Task: estimate the DFT (r2SCAN) result for monoclinic Ru3OsGa4Al4 (C2).
Answer: incompressibility 189 GPa

Q: What does DFT (r2SCAN) give for rhombohedral Hf5Al6C9 (R-3m)?
A: The incompressibility is 210 GPa.